DFT results

Formula  Symmetry  Theory  Relative energy E_rel (reference: C222 ordering) [meV/atom]
Cd2SeTe  C2  bond-order (force field)  3.600